Calculated properties

Compound & Space group & Method & Volume [Å³ per atom] \\
\hline
Sc6Ga2O & Fm-3m & WC & 18.0 \\